bare Ru(0001), tricarbonyl(trimethylenemethane)ruthenium adsorbed on a full inhibitor layer of 3-hexyne (bound by hexyne → C6H9* + ½ H2; 3.2 per nm²), less one molecule per cell,, 1.57 nm² cell | optB88-vdW//r2SCAN+rVV10 (remark: not checked against measurements) | molecular adsorption energy (negative if bound) -0.61 eV
bare W(110), H2 adsorbed on a full inhibitor layer of pyridine (bound by pyridine → C5H4N* + ½ H2; 4.7 per nm²), 1.48 nm² cell | rev-vdW-DF2//r2SCAN+rVV10 (remark: r2SCAN+rVV10 missed its lab check on layers' densities and losses) | molecular adsorption energy (negative if bound) -0.06 eV
amorphous Si₃N₄ film surface with NH₂ and NH site densities of 4.3 and 4.3 nm⁻², respectively, GeH4 adsorbed, 1.16 nm² cell | HSE06-D3(BJ)//r2SCAN+rVV10 (remark: not checked against measurements; one patch of a glass that a learned potential made; the slab has a lower form) | molecular adsorption energy (negative if bound) -0.45 eV
clean Cu(111) surface, HfI4 adsorbed on a full inhibitor layer of butanethiol (bound by BuSH → C4H9S* + ½ H2; 6.1 per nm²), 1.48 nm² cell | optB88-vdW//r2SCAN+rVV10 (remark: not checked against measurements) | molecular adsorption energy (negative if bound) -0.58 eV